Calculated properties

Hf4Zr2GaBi2 in Amm2 by MS1 (remark: doubtful: the cell isn't fully relaxed) -> volume 21.9 Å³/atom
Ge2BiSb3Te8 in Pm by r2SCAN+rVV10 -> volume 31.6 Å³/atom